Computed values

## TiRuBi2O8 (Amm2)
DFT-r2SCAN results
remark: doubtful: the cell and its end members may not have kept one structure
energy of mixing from RuBiO4 and TiBiO4 in the Cmcm structure: -38.15 meV/atom